* Sc$_{2}$InSe (space group P6$_{3}$/mmc): r2SCAN bulk modulus 74 GPa
* NaCl-type lanthanum nitride: MACE-MPA-0 (machine-learned potential) shear modulus (Hill average) 61.67 GPa, Young's modulus (Hill average) 158.7 GPa, elastic constant C11 194.1 GPa, elastic constant C12 88.97 GPa, elastic constant C44 68.63 GPa, Poisson's ratio (Hill average) 0.287
* RuN$_{3}$O$_{3}$Br (space group P6$_{3}$mc), keeping the FeN$_{3}$O$_{3}$Br lattice: HSE06+D3 calculated band gap 2.10 eV
* Mg$_{8}$SeTe$_{7}$ (space group Pmm2), +1.5% strain applied along the [010] axis: r2SCAN hole mass (harmonic mean over directions) 0.503 m_e, energy relative to the unstrained cell 0.879 meV/atom, uniaxial stress, positive in tension 0.570 GPa